[r2SCAN ΔSCF on r2SCAN+rVV10 geometries] α-cristobalite SiO2(101) surface with 4.9 single silanol groups per nm², F atom (bonded to Ge; accepting an H bond from O; one of 3 alike) of intact adsorbed GeF4, coverage 0.61 × 10¹⁴ cm⁻² (remark: its lab check passed, but had no case like this; at best metastable, as a reacted form is lower): core-level F 1s binding energy (from the vacuum level of the adsorbate-free surface, calibrated to one measured line) = 692.15 eV
[PBEsol ΔSCF on r2SCAN+rVV10 geometries] bare monoclinic HfO2(-111), F atom (bonded to Mo, and to Hf of the surface; one of 3 alike) of intact adsorbed MoF6, coverage 0.76 per nm² (remark: its lab check passed, but had no case like this; at best metastable, as a reacted form is lower): core-level F 1s binding energy (from the vacuum level of the adsorbate-free surface, calibrated to one measured line) = 690.79 eV